We ran ωB97M-V/SMD//B3LYP-D4 on the H3PO4-facilitated splitting of the Si–N linkage of Si(NHSiH3)2(NH2)-NHSiH3 (a molecular model of silicon nitride) by water in aqueous media (associative pathway, 3 additional explicit waters, etchant concentration 1 mol/L) (remark: this method missed its lab check) and found that its electronic energy of the product complex relative to the separated reactants is -96.0 kJ/mol.

We ran PBEsol on polar orthorhombic HfO2 (space group Pca2_1) with 3.12% of the cations replaced by Gd and 3.12% by Ta (fully relaxed, one Hf30GdTaO64 SQS, uniform switching through the tetragonal P4_2/nmc structure) (remark: not checked against measurements) and found that its switching barrier is 72.2 meV per formula unit, its energy of the reversed state relative to the start, with the dopants left in place is -1.9 meV per formula unit and its spontaneous polarization (half the charge switched along c) is 54.0 μC/cm².

We ran PBEsol ΔSCF on r2SCAN+rVV10 geometries on a surface Si atom (bonded to H, 4 Ni and Si; 0.1 Å above the adsorbate-free surface's top heavy atom) beside reacted SiH3 (split into SiH2 (on Ni and Si) and H (on Si)) on pristine NiSi(010) in the Pnma setting with b as the smallest lattice parameter (adsorption density 0.89 nm⁻²) (remark: its lab check passed, but had no case like this; the thin slab distorts; the surface is metastable, as it has a lower form; other products may be lower) and found that its core-level Si 2p3/2 binding energy (from the Fermi level, calibrated to one measured line) is 99.29 eV and its core-level Si 2p3/2 binding-energy shift (relative to the substrate's own line) is -0.48 eV.

We ran RPBE//r2SCAN+rVV10 on the reaction AlBr2* + F* + HBr(g) → AlBr3* + HF(g) at a top Al atom (originally bonded to 5 F) on (01-12) surface of α-AlF3 at its pentacoordinate site (1.92 nm² supercell) (remark: not checked against measurements; a state may be metastable) and found that its reaction energy of the ligand's uptake is 0.71 eV.

We ran rev-vdW-DF2 on cyclo[C(CH(CH2)(CH3))CHCHC(CH3)CHCH](ads) on Ru(10-15) and found that its shortest bond from adsorbate C to surface Ru is 2.10 Å and its longest C-C bond length within the adsorbate is 1.54 Å.

When Cr on Hf's site in monoclinic HfO2 (P21/c) (charge -2, spin 2, about C1 symmetry, nucleus: O with 2 Hf at 1.99 to 2.07 Å and 1 Cr at 2.00 Å, 2.0 Å from the atom with the most spin) is calculated with r2SCAN on HSE06 geometries, the net spin on the atom (in its Voronoi cell) is 0.028 electrons.

When a gain peak (mostly the antisymmetric Si-O stretch of O bonded to two Si) in the infrared difference spectrum (after less before, reacting groups only, field normal to the surface, 20 cm-1 line width) of the step O-H* + Si(nPr)Cl3 → O-SiCl3* + C3H8 on alpha-cristobalite SiO2 (101) surface carrying 4.9 × 10¹⁴ single silanols/cm² (1.6 nm² surface cell) is calculated with r2SCAN+rVV10 (remark: such values missed their lab check in r2SCAN+rVV10; the product may have lower forms), the harmonic wavenumber is 1125 cm-1.

We ran transition-state theory on optB88-vdW//r2SCAN+rVV10 on the reaction [S]* + SiH(NMe2)3 → NMe2* + [S]SiH(NMe2)2* (SiH(NMe2)3 = tris(dimethylamino)silane) at a full inhibitor layer of butanethiol (bound by BuSH → C4H9* + S* + ½ H2; 2.7 per nm²) on bare W(110) (1.48 nm² cell, gas at 10 Pa) (remark: not checked against measurements; an unconfirmed saddle; with estimated vibrations) and found that its log10 of the rate constant of the reaction from the adsorbed state in s⁻¹ (250 °C) is -17.6.

When the surface reaction HCO* → CH* + O* on the Si-terminated PtSi(011) surface (axes b < a < c) is calculated with rev-vdW-DF2 (remark: not checked against measurements; the surface itself rearranges), the reaction energy (each species adsorbed separately) is 0.17 eV.

When a C atom (bonded to 2 H, C and Zn) of intact adsorbed ZnEt2 on Mo(110) with half a monolayer of O adsorbed at three-fold hollows in a (2×1) pattern (adsorption density 0.89 nm⁻²) is calculated with r2SCAN on r2SCAN+rVV10 geometries (remark: at best metastable, as a reacted form is lower), the Bader charge of C (ground state) is -0.28 e, the Bader charge of C (with the core hole, counting its charge) is -1.14 e and the adsorbate's gain of Bader electrons with the core hole (which overstates the charge transfer) is 0.53.

When a Zn atom (bonded to 2 Cl, and to 3 Cu of the surface) of intact adsorbed ZnCl2 on adsorbate-free Cu(111) (adsorption density 1.14 nm⁻²) is calculated with r2SCAN+rVV10 (remark: at best metastable, as a reacted form is lower), the bond length Zn-Cl is 2.30 Å, the shortest bond length Zn-Cu (to the surface) is 2.43 Å, the longest bond length Zn-Cu (to the surface) is 2.48 Å and the height above the adsorbate-free surface's top heavy atom is 1.9 Å.

We ran r2SCAN+rVV10 on Al_Hf–V_O complex at the 180° (100) domain wall in orthorhombic Pca2_1 HfO2 (tetragonal mode unflipped at the wall, zero polar-layer shift, total defect charge +1, sites (0, 0, 0) and (0.25, -0.25, 0.25) of the nonpolar prototype cell, 3-fold O site, areal pair density 1/(51 Å²)) (remark: not checked against measurements; uncorrected for its images' field, which can attract the wall) and found that its size of its energy difference between the two domains is 0.719 eV.

We ran CCSD(T)//ωB97X-D3(BJ) on OsO2⁺ formation from gas-phase OsO2Cl (e⁻ + OsO2Cl → OsO2⁺ + Cl + 2e⁻) (remark: not checked against measurements; some of this molecule's thresholds have a large triples correction) and found that its thermochemical threshold energy at 0 K is 13.90 eV.

We ran B2GP-PLYP-D3(BJ)//ωB97X-D3(BJ) on gaseous Sb(SiH3)2 (name: bis(silyl)antimony) (remark: not checked against measurements) and found that its vertical ionization energy is 8.19 eV, its adiabatic ionization energy is 7.95 eV, its vertical electron affinity is 1.83 eV, its adiabatic electron affinity is 1.99 eV and its anion vertical detachment energy is 2.15 eV.

We ran transition-state theory on rev-vdW-DF2//r2SCAN+rVV10 on the reaction SiCl2(g) + H* → SiHCl2* (insertion in a surface bond) at a surface Si atom on H-terminated Si(001)-(2×1) under +3.0% in-plane strain (2.51 nm² supercell) (remark: not checked against measurements) and found that its log10 of the rate of crossing the barrier in s⁻¹ (from the gas at 1 Torr, per free site, 400 °C) is 0.5, its log10 of the rate of crossing the barrier in s⁻¹ (from the gas at 1 Torr, per free site, 600 °C) is 0.8, its log10 of the rate of crossing the barrier in s⁻¹ (from the gas at 1 Torr, per free site, 800 °C) is 1.0, its log10 of the rate of crossing the barrier in s⁻¹ (from the gas at 1 Torr, per free site, 1000 °C) is 1.2, its log10 of the rate constant of crossing the barrier in s⁻¹ (from the adsorbed state, 400 °C) is 7.1 and its log10 of the rate constant of crossing the barrier in s⁻¹ (from the adsorbed state, 600 °C) is 8.3.

When an O–vacancy defect pair (OAs–VGa) in ZB AsGa (charge -1, spin 1/2, about Cs symmetry, nucleus: As with 4 Ga at 2.45 to 2.47 Å, 4.16 Å from the atom with the most spin, mean of 2 alike, the higher in isotropic coupling's size of 2 such) is calculated with HSE06 (remark: the isotropic part lacks core polarization; in a test radical the isotropic part was over 25% off the all-electron value), the isotropic ⁷⁵As hyperfine coupling a is 9.60 MHz and the axial ⁷⁵As hyperfine coupling b (A∥ = a + 2b) is 9.93 MHz.

We ran rev-vdW-DF2 on a substitutional titanium impurity on a host site 4.5 Å below the stepped (211) face of rhodium (remark: this method missed its lab check on pure metals) and found that its substitution energy (Ti taken from solid Ti, Rh returned to solid Rh) is -2.25 eV.

We ran harmonic transition-state theory on r2SCAN+rVV10//rev-vdW-DF2 on the dissociation step *CCH2CH2CCCHCHC → *CCH2CH2C + *CCHCHC on O/Ir(111) with 5.8 O atoms per nm² already on the surface (supercell area of 1.03 nm²) (remark: the same calculation in rev-vdW-DF2 missed its lab check on clean surfaces' barriers; the layer rearranges into a higher form than its reference, and a lower one may exist; the barrier may be too high, as the path starts above the reactants' lowest state) and found that its log10 of the forward rate constant in s⁻¹ (200 °C) is -2.8, its log10 of the forward rate constant in s⁻¹ (300 °C) is 0.0 and its log10 of the forward rate constant in s⁻¹ (400 °C) is 2.1.

When the gas-phase conversion of TiF4 to Ti(SiHCl2)F3 via silylation by SiH2Cl2 with release of HF is calculated with ωB97X-D3(BJ), the Ti-Si distance (new bond in the first product) is 2.54 Å, the Ti-Si Mayer bond order (new bond in the first product) is 0.92, the Hirshfeld charge on the Ti in the first product is 0.64 e, the H-F distance (new bond in the second product) is 0.93 Å and the H-F Mayer bond order (new bond in the second product) is 0.97.

When an In atom (neighbours O at 2.10, 2.16, 2.16, 2.22, 2.30 and 2.56 Å; nearest metal Zn at 3.06 Å; 4.36 Å from the defect) at interstitial H (charge 0; as H on metal; nearest metals Zn at 1.7 Å, In at 2.4 Å, Zn at 2.8 Å, In at 2.9 Å and Zn at 3.1 Å) in indium zinc oxide (amorphous, 1 In per 2 Zn) is calculated with HSE06 on r2SCAN geometries (remark: a learned potential made the glass; the structure isn't a minimum in HSE06; this method's Ga and In couplings were 30 to 70% too small in two measured radicals; the isotropic part lacks core polarization; this form is never the stable one in HSE06), the isotropic ¹¹⁵In hyperfine coupling is -70.5 MHz, the principal ¹¹⁵In hyperfine value (smallest in size) is -68.0 MHz, the principal ¹¹⁵In hyperfine value (middle in size) is -71.5 MHz and the principal ¹¹⁵In hyperfine value (largest in size) is -72.1 MHz.

When the elementary step SiHI* + * → SiI* + H* on TaSi2(10-12) with Si termination is calculated with harmonic transition-state theory on RPBE//rev-vdW-DF2, the log10 of the forward rate constant in s⁻¹ (200 °C) is 13.0, the log10 of the forward rate constant in s⁻¹ (300 °C) is 13.1, the log10 of the forward rate constant in s⁻¹ (400 °C) is 13.1 and the log10 of the backward rate constant in s⁻¹ (300 °C, per site at unit coverages) is 10.7.

When Ba replacing W (BaW) in tungstenite (S2W) (P6_3/mmc) is calculated with DD-RSH-CAM (remark: this charge state isn't settled), the distance from the Ba atom to its nearest neighbour, S (charge -3) is 2.74 Å and the displacement of the Ba atom from the lattice site (charge -3) is 0.04 Å.

We ran r2SCAN on O on S's site in 2H-MoS2 (P63/mmc) (2H polytype, at the measured lattice, charge 0) (remark: such values missed their lab check, which had only other elements) and found that its initial-state Mo 3d binding-energy shift from the perfect crystal (mean over 3 atoms 2.1 Å from the defect's centre) is 0.25 eV, its initial-state S 2p binding-energy shift from the perfect crystal (one atom 2.7 Å from the defect's centre) is -0.03 eV, its initial-state S 2p binding-energy shift from the perfect crystal (mean over 5 atoms 3.1 Å from the defect's centre) is -0.03 eV, its initial-state S 2p binding-energy shift from the perfect crystal (one atom 3.2 Å from the defect's centre) is -0.03 eV, its initial-state Mo 3d binding-energy shift from the perfect crystal (mean over 3 atoms 3.8 Å from the defect's centre) is 0.01 eV and its initial-state S 2p binding-energy shift from the perfect crystal (mean over 2 atoms 4.0 Å from the defect's centre) is -0.02 eV.

When trichloro(cyclopentadienyl)hafnium adsorbed on hydroxylated m-ZrO2(-111) with 4.5 bridging OH/nm² (lateral cell area 1.33 nm², under 10 Pa of gas) is calculated with transition-state theory on HSE06-D3(BJ)//r2SCAN+rVV10 (remark: not checked against measurements; includes a rearrangement of the surface), the log10 of the equilibrium fractional coverage by the intact molecule, ignoring reactions (250 °C) is 0.0.